First-principles data

1. PbSnSSe [R3m, no. 160], neutral vacant S site (next to 6 Pb), 32-atom cell, μ_i = μ_i(pure element): GGA-PBEsol defect formation energy 2.2 eV
2. Nb3Rh [Pm-3n, no. 223], Nb-site Sc, on 1 of 24 sublattice sites: r2SCAN meta-GGA cell length a 5.154 Å, mean dopant–neighbour distance over the 14 closest atoms 3.010 Å, volumetric strain based on volume per atom 0.310 %
3. Ru3Ir [Pmmn], (100) surface, 6.4 Å film: r2SCAN meta-GGA nearest-neighbor distance averaged over all atoms 2.597 Å, geometric slab thickness excluding atomic radii 4.199 Å, shortest interatomic distance 2.588 Å
4. MgY2GeO6 [R-3, no. 148], neutral vacant Ge site, 40-atom cell, μ_i = μ_i(pure element): SOGGA defect formation energy 10.8 eV
5. ordered CdSe0.5Te0.5(100) slab [P4/nmm, no. 129], 6.3 Å thin film: GGA-PBEsol computed E_g 0.0 eV
6. NbMo2Se2Te4 [P3m1, no. 156], Te-site I (site 3 of 4), on 1 of 16 sublattice sites: rVV10 (remark: doubtful: the cells may differ in a second way, such as a distortion that only some of them made, so their differences needn't come from the stated change) electronic DOS in a window of about ±0.4 eV centered on the Fermi energy 0.467 states/eV per atom
7. LiMgH3(11-20) slab [R-3, no. 148], 9.9 Å thin film: WC (remark: doubtful: it includes the strain energy of another functional's geometry) specific surface energy 0.7 J/m²
8. IrGeP [Pmn21], (010) surface, 10.8 Å film: GGA-PBEsol specific surface energy 2.3 J/m²
9. Hf2AlSi2 [Immm]: GGA-PBEsol θ_D from the mean sound velocity 406.2 K
10. Sc3GeN2 [P63/mmc]: MS-B86bl electronic DOS in a window of about ±0.4 eV centered on the Fermi energy 0.218 states/eV per atom
11. CoNi4Cu [P4/mmm, no. 123]: r2SCAN meta-GGA shear sound speed (polycrystalline) 3.105 km s⁻¹, θ_D from the mean sound velocity 469.8 K
12. Ti2NiZn5(100) slab [I4/mmm, no. 139], 7.7 Å thin film: r2SCAN meta-GGA electronic DOS in a window of about ±0.2 eV centered on the Fermi energy 0.508 states/eV per atom, degree of spin polarisation around E_F 12.77 %, maximum spin magnetic moment on a single atom 1.287 μ_B
13. Ba2SrAg [Pnma], (100) surface, 8.5 Å film: PET-OMat-S (machine-learned potential) specific surface energy 0.3 J/m²
14. Y4Zn4AlPb [P4/m, no. 83]: r2SCAN meta-GGA ΔE_f -0.5 eV per atom
15. Rb2Sb2Al2O7 [P-3m1, no. 164], O-site Cl (5-fold site), on 1 of 14 sublattice sites: SevenNet-0 (machine-learned potential) substitution energy E_sub 2.0 eV
16. BaAg2SiSTe3 [Cm], Ga substituting for Si, 1 in 4: PET-OMAD-S (machine-learned potential) substitution energy E_sub -0.2 eV
17. YMnGeO5 [P-1, no. 2], Ge-site Sb, on 1 of 4 sublattice sites: r2SCAN+rVV10 (remark: doubtful: it includes the strain energy of another functional's geometry) substitution energy E_sub 2.6 eV
18. SrRhO6I [P312, no. 149], neutral interstitial Cu atom, 27-atom supercell: r2SCAN meta-GGA maximum atomic displacement in the host lattice 0.137 Å
19. Mn5ZnGa2 [I4/mmm]: r2SCAN meta-GGA (remark: doubtful) minimum optical phonon frequency ω_min at the Γ point (imaginary modes negative) 123.1 1/cm
20. MnTiF6 [Fm-3m, no. 225]: DD-RSH-CAM computed widest band gap in the vicinity of the Fermi level 8.398 eV, computed ε(lowest unoccupied) − ε(highest occupied) 8.398 eV, maximum spin magnetic moment on a single atom 4.569 μ_B
21. Ni2In3 [P-3m1]: HISS electronic DOS in a window of about ±0.2 eV centered on the Fermi energy 0.243 states/eV per atom
22. Hf5MnRh4 [P4/mmm, no. 123]: MACE-MPA-0 (machine-learned potential) minimum optical phonon frequency ω_min at the Γ point (imaginary modes negative) 40.30 1/cm
23. Cu2CrSiSe4 [Fmm2, no. 42]: SOGGA11 electronic DOS in a window of about ±0.4 eV centered on the Fermi energy 0.349 states/eV per atom, degree of spin polarisation around E_F 95.82 %, maximum spin magnetic moment on a single atom 3.641 μ_B
24. ordered Sc0.25Al0.75N [Amm2, no. 38], N-site As (next to 4 Al), on 1 of 32 sublattice sites: r2SCAN+rVV10 computed widest band gap in the vicinity of the Fermi level 2.516 eV, computed ε(lowest unoccupied) − ε(highest occupied) 2.516 eV